{"formula": "ordered ZnGeAs0.5P1.5", "sg": "C2", "xc": "SCAN", "remark": "doubtful: it includes the strain energy of another functional's geometry", "E_mix (ref. ZnGeAs2 and ZnGeP2, both I-42d) [meV atom⁻¹]": 3.890}